- Au3SbS3 in R3c: r²SCAN + SOC n_i at 900 K 2.4e+16 cm⁻³
- InBi3S6 in R3m: r²SCAN + SOC (remark: The undoped crystal's own electrons and holes change the coefficient by 10 μV/K or more up to 10¹⁸ per cm³ at 600 K and up to 10¹⁹ at 900 K, and the second set's often at heavier doping and lower temperature too. Those values, of which some even have their sign reversed, hang on the gap, and on giving electrons and holes the same relaxation time. r2SCAN usually makes a gap too narrow. HSE06 gives these bands a gap of 0.81 eV) n_i at 300 K 1.3e+14 cm⁻³, n_i at 600 K 1.3e+17 cm⁻³, n_i at 900 K 1.8e+18 cm⁻³
- La2S3 in Pnma: HSE06 + SOC n_i at 900 K 2.5e+15 cm⁻³
- SnAlSe in R-3m: HSE06 + SOC n_i at 300 K 1.1e+20 cm⁻³, n_i at 600 K 1.9e+20 cm⁻³, n_i at 900 K 2.7e+20 cm⁻³
- CuAlZrS4 in Imma: r²SCAN + SOC (remark: The undoped crystal's own electrons and holes change the coefficient by 10 μV/K or more up to 10¹⁸ per cm³ at 300 K, up to 10¹⁹ at 600 K and up to 10²⁰ at 900 K, and the second set's often at heavier doping and lower temperature too. Those values, of which some even have their sign reversed, hang on the gap, and on giving electrons and holes the same relaxation time. r2SCAN usually makes a gap too narrow. HSE06 gives these bands a gap of 0.86 eV) n_i at 300 K 1.6e+17 cm⁻³, n_i at 600 K 4.5e+18 cm⁻³, n_i at 900 K 2e+19 cm⁻³
- AsTeSe2 in P1: HSE06 + SOC n_i at 900 K 3.4e+16 cm⁻³
- SrPtGe3 in I4mm: r²SCAN + SOC (remark: The undoped crystal's own electrons and holes change the coefficient by 10 μV/K or more up to 10²¹ per cm³ at 300 K, up to 10²¹ at 600 K and up to 10²¹ at 900 K, and the second set's often at heavier doping and lower temperature too. Those values, of which some even have their sign reversed, hang on the overlap, and on giving electrons and holes the same relaxation time. HSE06 gives these bands no gap) n_i at 300 K 3.2e+21 cm⁻³, n_i at 600 K 3.3e+21 cm⁻³, n_i at 900 K 3.3e+21 cm⁻³
- PdBr2 in C2/c: r²SCAN + SOC (remark: The undoped crystal's own electrons and holes change the coefficient by 10 μV/K or more up to 10¹⁸ per cm³ at 600 K and up to 10¹⁹ at 900 K, and the second set's often at heavier doping and lower temperature too. Those values, of which some even have their sign reversed, hang on the gap, and on giving electrons and holes the same relaxation time. r2SCAN usually makes a gap too narrow. HSE06 gives these bands a gap of 1.84 eV) n_i at 600 K 1.3e+17 cm⁻³, n_i at 900 K 3.7e+18 cm⁻³
- TlTmS2 in R-3m: r²SCAN + SOC n_i at 900 K 9.9e+15 cm⁻³
- half-Heusler BiPdNd: r²SCAN + SOC (remark: The undoped crystal's own electrons and holes change the coefficient by 10 μV/K or more up to 10¹⁹ per cm³ at 300 K, up to 10¹⁹ at 600 K and up to 10²⁰ at 900 K, and the second set's often at heavier doping and lower temperature too. Those values, of which some even have their sign reversed, hang on the gap, and on giving electrons and holes the same relaxation time. In the DFT code and without spin-orbit coupling, HSE06 gives these bands a gap of 0.35 eV) n_i at 300 K 2.4e+18 cm⁻³, n_i at 600 K 1.9e+19 cm⁻³, n_i at 900 K 4.9e+19 cm⁻³
- PrTlTe2 in R-3m: HSE06 n_i at 600 K 3.7e+15 cm⁻³, n_i at 900 K 1.5e+17 cm⁻³
- CsCl-type GaRh: HSE06 + SOC n_i at 300 K 4.4e+21 cm⁻³, n_i at 600 K 4.4e+21 cm⁻³, n_i at 900 K 4.4e+21 cm⁻³
- ordered W0.5Mo0.5S2 in Amm2: r²SCAN + SOC (remark: The undoped crystal's own electrons and holes change the coefficient by 10 μV/K or more up to 10¹⁸ per cm³ at 900 K, and the second set's often at heavier doping and lower temperature too. Those values hang on the gap, and on giving electrons and holes the same relaxation time. r2SCAN usually makes a gap too narrow. HSE06 gives these bands a gap of 1.49 eV) n_i at 600 K 2.7e+15 cm⁻³, n_i at 900 K 1.9e+17 cm⁻³
- RhAsP in P2_1/c: HSE06 + SOC n_i at 600 K 4.5e+16 cm⁻³, n_i at 900 K 1.4e+18 cm⁻³
- Ag3SeO3F3 in R3: HSE06 + SOC n_i at 600 K 2.1e+16 cm⁻³, n_i at 900 K 8.4e+17 cm⁻³
- BiAg2LaS4 in P2/m: HSE06 + SOC n_i at 600 K 1.8e+15 cm⁻³, n_i at 900 K 1.3e+17 cm⁻³
- As2TeSe2 in C2/m: HSE06 + SOC n_i at 600 K 8e+15 cm⁻³, n_i at 900 K 3.4e+17 cm⁻³
- RuAsP in Pmn2_1: r²SCAN + SOC (remark: The undoped crystal's own electrons and holes change the coefficient by 10 μV/K or more up to 10¹⁹ per cm³ at 600 K and up to 10²⁰ at 900 K, and the second set's often at heavier doping and lower temperature too. Those values hang on the gap, and on giving electrons and holes the same relaxation time. r2SCAN usually makes a gap too narrow. HSE06 gives these bands a gap of 0.95 eV) n_i at 300 K 3.9e+15 cm⁻³, n_i at 600 K 1.2e+18 cm⁻³, n_i at 900 K 1.2e+19 cm⁻³
- ScBi3S6 in R-3: HSE06 + SOC n_i at 900 K 9e+15 cm⁻³
- HoPtSb in F-43m: HSE06 n_i at 600 K 2.4e+16 cm⁻³, n_i at 900 K 7.1e+17 cm⁻³
- Pt3Ge in I4/mcm: HSE06 + SOC n_i at 300 K 1.7e+20 cm⁻³, n_i at 600 K 2.6e+20 cm⁻³, n_i at 900 K 4.1e+20 cm⁻³
- C6H3CsN2O6 in P-1: r²SCAN + SOC (remark: The holes are so heavy that they may hop rather than move in bands, which the calculation assumes) n_i at 900 K 3.9e+16 cm⁻³
- TiS3 in Cmcm: r²SCAN + SOC (remark: The undoped crystal's own electrons and holes change the coefficient by 10 μV/K or more up to 10¹⁹ per cm³ at 600 K and up to 10¹⁹ at 900 K, and the second set's often at heavier doping and lower temperature too. Those values hang on the gap, and on giving electrons and holes the same relaxation time. r2SCAN usually makes a gap too narrow. HSE06 gives these bands a gap of 1.00 eV) n_i at 300 K 9e+15 cm⁻³, n_i at 600 K 1.5e+18 cm⁻³, n_i at 900 K 1.1e+19 cm⁻³
- Ag5SbS4 in Cmc2_1: r²SCAN + SOC (remark: The undoped crystal's own electrons and holes change the coefficient by 10 μV/K or more up to 10¹⁸ per cm³ at 900 K, and the second set's often at heavier doping and lower temperature too. Those values hang on the gap, and on giving electrons and holes the same relaxation time. r2SCAN usually makes a gap too narrow. HSE06 gives these bands a gap of 1.54 eV) n_i at 600 K 4e+15 cm⁻³, n_i at 900 K 2.2e+17 cm⁻³
- BPSe4 in I-4: HSE06 + SOC n_i at 900 K 3.3e+14 cm⁻³
- SnBeCu2Te4 in I-4: HSE06 + SOC n_i at 300 K 1.1e+14 cm⁻³, n_i at 600 K 1.1e+17 cm⁻³, n_i at 900 K 1.6e+18 cm⁻³
- La3SbS6 in Cmc2_1: r²SCAN + SOC n_i at 900 K 3.6e+16 cm⁻³
- FeSbSe in P2_1/c: r²SCAN + SOC (remark: The undoped crystal's own electrons and holes change the coefficient by 10 μV/K or more up to 10¹⁹ per cm³ at 600 K and up to 10²⁰ at 900 K, and the second set's often at heavier doping and lower temperature too. Those values, of which some even have their sign reversed, hang on the gap, and on giving electrons and holes the same relaxation time. r2SCAN usually makes a gap too narrow) n_i at 600 K 1.2e+18 cm⁻³, n_i at 900 K 2.3e+19 cm⁻³
- BeCd3Te4 in I-42m: r²SCAN + SOC n_i at 900 K 2.2e+15 cm⁻³
- tetragonal PtS: r²SCAN + SOC (remark: The undoped crystal's own electrons and holes change the coefficient by 10 μV/K or more up to 10¹⁸ per cm³ at 600 K and up to 10¹⁹ at 900 K, and the second set's often at heavier doping and lower temperature too. Those values, of which some even have their sign reversed, hang on the gap, and on giving electrons and holes the same relaxation time. r2SCAN usually makes a gap too narrow. HSE06 gives these bands a gap of 1.48 eV) n_i at 600 K 1.3e+17 cm⁻³, n_i at 900 K 2.8e+18 cm⁻³
- GaSe2 in P1: r²SCAN + SOC (remark: The undoped crystal's own electrons and holes change the coefficient by 10 μV/K or more up to 10¹⁸ per cm³ at 900 K, and the second set's often at heavier doping and lower temperature too. Those values hang on the gap, and on giving electrons and holes the same relaxation time. r2SCAN usually makes a gap too narrow. HSE06 gives these bands a gap of 1.57 eV) n_i at 600 K 4.9e+15 cm⁻³, n_i at 900 K 3e+17 cm⁻³
- Pt3MgO6 in Cmmm: HSE06 + SOC n_i at 600 K 4.4e+15 cm⁻³, n_i at 900 K 3.7e+17 cm⁻³